GaAs (space group F-43m) doped with 6.9×10²⁰ cm⁻³ C occupying 3.12% of the As sublattice, periodic charge-neutral doping, pristine r2SCAN lattice constants, SOC not included by HSE06 on r²SCAN geometries (remark: not checked against measurements) → dopant-induced VB edge shift (host-core reference) 0.052 eV, unfolded spectral weight of the valence band maximum 98 %, carbon character of the valence band edge 1.6 %, doping-induced conduction band edge shift (aligned at the host cores) -0.131 eV, fraction of spectral weight preserved at the conduction band edge 87 %, carbon character of the conduction band edge 3.3 %
In2O3 (Ia-3) with Cl on 4.17% of the O sites (1.9×10²¹ cm⁻³), periodic array of neutral dopants, at the undoped r2SCAN lattice, no spin-orbit coupling by TASK on r²SCAN geometries (remark: not checked against measurements) → dopant-induced VB edge shift (host-core reference) -0.061 eV, unfolded spectral weight of the valence band maximum 94 %, chlorine character of the valence band edge 1.5 %, doping-induced conduction band edge shift (aligned at the host cores) -0.093 eV, fraction of spectral weight preserved at the conduction band edge 97 %, chlorine character of the conduction band edge 1.7 %
3C-SiC crystal (F-43m) with 3.0×10²¹ boron atoms per cubic centimeter incorporated on 6.25% of its carbon sites, periodic charge-neutral doping, pristine r2SCAN lattice constants, SOC not included by HSE06 on r²SCAN geometries (remark: not checked against measurements) → dopant-induced VB edge shift (host-core reference) 0.582 eV, unfolded spectral weight of the valence band maximum 73 %, boron character of the valence band edge 17 %, doping-induced conduction band edge shift (aligned at the host cores) 0.146 eV, fraction of spectral weight preserved at the conduction band edge 99 %, boron character of the conduction band edge 2.1 %
GaAs (F-43m) with Se on 1.56% of the As sites (3.4×10²⁰ cm⁻³), periodic array of neutral dopants, at the undoped r2SCAN lattice, no spin-orbit coupling by r²SCAN (remark: not checked against measurements) → dopant-induced VB edge shift (host-core reference) -0.034 eV, unfolded spectral weight of the valence band maximum 99 %, selenium character of the valence band edge 0.7 %, doping-induced conduction band edge shift (aligned at the host cores) -0.063 eV, fraction of spectral weight preserved at the conduction band edge 95 %, selenium character of the conduction band edge 1.5 %
Al-doped 4H-SiC (P6₃mc, 1.0×10²¹ cm⁻³, 2.08% of Si sites substituted), periodic supercell, dopant charge state q = 0, h site next to 4 C, undoped r2SCAN cell parameters, site point group 3m, SOC not included by HSE06 on r²SCAN geometries (remark: not checked against measurements; another form is close in energy, and other methods may prefer it) → dopant-induced VB edge shift (host-core reference) 0.123 eV, unfolded spectral weight of the valence band maximum 95 %, aluminum character of the valence band edge 1.3 %, doping-induced conduction band edge shift (aligned at the host cores) 0.059 eV, fraction of spectral weight preserved at the conduction band edge 100 %, aluminum character of the conduction band edge 0.6 %
monoclinic β polymorph of Ga₂O₃ (C2/m) with Ga-site Nb doping (site fraction 8.33%, dopant density 3.2×10²¹/cm³), ordered array of neutral impurities, 6 nearest-neighbor O, pure host's r2SCAN lattice, local symmetry C_s, spin-orbit coupling neglected by LAK on r²SCAN geometries (remark: not checked against measurements; dopant states pin the Fermi level, so the carrier count is an estimate) → dopant-induced VB edge shift (host-core reference) -0.087 eV, unfolded spectral weight of the valence band maximum 96 %, niobium character of the valence band edge 0.2 %, difference in valence band edge energy between spin channels (minority minus majority) 0.016 eV, doping-induced conduction band edge shift (aligned at the host cores) 0.275 eV, fraction of spectral weight preserved at the conduction band edge 69 %
hexagonal 2H-MoTe₂ (P63/mmc) with Mo sites 4.17% occupied by Re (5.4×10²⁰ dopants/cm³), bulk layered crystal, periodic array of neutral dopants, at the undoped r2SCAN+rVV10 lattice, site symmetry mm2, no spin-orbit coupling by TASK on r²SCAN+rVV10 geometries (remark: not checked against measurements; another form is close in energy, and other methods may prefer it) → dopant-induced VB edge shift (host-core reference) -0.024 eV, unfolded spectral weight of the valence band maximum 97 %, rhenium character of the valence band edge 3.9 %, difference in valence band edge energy between spin channels (minority minus majority) 0.036 eV, doping-induced conduction band edge shift (aligned at the host cores) -0.028 eV, fraction of spectral weight preserved at the conduction band edge 82 %
Br-doped SnO₂ (P42/mnm, 3.12% of O sites substituted, 1.7×10²¹ cm⁻³), periodic array of neutral dopants, at the undoped r2SCAN lattice, site symmetry m, no spin-orbit coupling by HSE06 on r²SCAN geometries (remark: not checked against measurements; another form is close in energy, and other methods may prefer it) → dopant-induced VB edge shift (host-core reference) 0.017 eV, unfolded spectral weight of the valence band maximum 75 %, bromine character of the valence band edge 11 %, doping-induced conduction band edge shift (aligned at the host cores) -0.166 eV, fraction of spectral weight preserved at the conduction band edge 97 %, bromine character of the conduction band edge 1.9 %
germanium-doped P6₃mc GaN with 1.39% substitution on the gallium sublattice (6.1×10²⁰ dopant atoms/cm³), periodic charge-neutral doping, pristine r2SCAN lattice constants, SOC not included by r²SCAN (remark: not checked against measurements) → dopant-induced VB edge shift (host-core reference) -0.031 eV, unfolded spectral weight of the valence band maximum 99 %, germanium character of the valence band edge 0.1 %, doping-induced conduction band edge shift (aligned at the host cores) -0.063 eV, fraction of spectral weight preserved at the conduction band edge 99 %, germanium character of the conduction band edge 1.2 %
fluorine-doped P6₃mc ZnO with 1.39% substitution on the oxygen sublattice (5.9×10²⁰ dopant atoms/cm³), periodic charge-neutral doping, pristine r2SCAN lattice constants, SOC not included by LAK on r²SCAN geometries (remark: not checked against measurements) → dopant-induced VB edge shift (host-core reference) -0.017 eV, unfolded spectral weight of the valence band maximum 97 %, fluorine character of the valence band edge 0.0 %, doping-induced conduction band edge shift (aligned at the host cores) -0.043 eV, fraction of spectral weight preserved at the conduction band edge 99 %, fluorine character of the conduction band edge 0.4 %
Si (Fd-3m) with Ga on 1.56% of the Si sites (7.7×10²⁰ cm⁻³), periodic array of neutral dopants, at the undoped r2SCAN lattice, no spin-orbit coupling by LAK on r²SCAN geometries (remark: not checked against measurements) → dopant-induced VB edge shift (host-core reference) 0.140 eV, unfolded spectral weight of the valence band maximum 93 %, gallium character of the valence band edge 5.9 %, doping-induced conduction band edge shift (aligned at the host cores) 0.062 eV, fraction of spectral weight preserved at the conduction band edge 99 %, gallium character of the conduction band edge 1.2 %
heavily Sn-doped Si₃Ge (P-4m2) with 6.25% substitution on the Ge sublattice (7.5×10²⁰ cm⁻³), non-SOC calculation, ordered alloy host at its undoped r2SCAN lattice constants, periodic neutral impurity array by r²SCAN (remark: not checked against measurements) → dopant-induced VB edge shift (host-core reference) 0.025 eV, unfolded spectral weight of the valence band maximum 99 %, tin character of the valence band edge 3.4 %, doping-induced conduction band edge shift (aligned at the host cores) -0.005 eV, fraction of spectral weight preserved at the conduction band edge 99 %, tin character of the conduction band edge 3.2 %